Simulation summary

## (213) TB in β-Sn
r²SCAN results
remark: r2SCAN puts another bulk phase lower; a lower structure may exist; may depend on the cell's size
r_min(Sn–Sn): 2.93 Å